First-principles data

CoFe₂ (I4/mmm) (at 4 GPa) was studied in GGA-PBEsol, where its lowest Γ-point phonon frequency excluding acoustic modes (imaginary reported as negative) equals 252.8 cm-1.
Al₄CuPdCa₂ (Amm2) was studied in GGA-PBEsol, where its ρ(300 K) equals 17 μΩ cm.
Mg₄BaGe₃ (P4/mmm) was studied in PET-OMAD-S (machine-learned potential), where its arithmetic mean of the Voigt and Reuss shear moduli equals 34.35 GPa, its Young's modulus (Voigt–Reuss–Hill average) equals 82.60 GPa, its elastic constant C11 equals 93.82 GPa, its elastic constant C12 equals 18.35 GPa, its elastic constant C13 equals 28.02 GPa and its elastic constant C33 equals 80.09 GPa.
Al₂Te₂BrI (Cm) was studied in rVV10, where its directionally averaged hole effective mass (harmonic mean) equals 0.495 m₀, its arithmetic mean of the Voigt and Reuss shear moduli equals 8.31 GPa, its Young's modulus (Voigt–Reuss–Hill average) equals 21.35 GPa and its ν_H equals 0.285.